At the rev-vdW-DF2//r²SCAN+rVV10 level, the reaction RuCpEt(CO)2 → C9H9O2Ru* + H* (by C-H scission; RuCpEt(CO)2 = dicarbonyl(cyclopentadienyl)(ethyl)ruthenium) at a full inhibitor layer of bis(dimethylamino)dimethylsilane (bound by SiMe2(NMe2)2 → SiC6H17N2* + ½ H2; 1.9 per nm²) on clean Ru(0001) surface (surface cell area 1.57 nm²) (remark: not checked against measurements; the inhibitors move aside, over an unknown barrier) shows a final-state energy with products adsorbed, relative to reactants at infinite separation of -0.05 eV.